At the r²SCAN level, monoclinic Ru2Nb2C3 (ruthenium niobium carbide) (#12) shows a ⟨dNN⟩ (Ru site, 4-fold coordination) of 2.050 Å.
At the GGA-PBEsol level, tetragonal ScRuC2 (scandium ruthenium carbide) (#129) (keeping the ScFeC2 lattice) (remark: doubtful) shows a ⟨dNN⟩ (Ru site, 4-fold coordination) of 2.082 Å.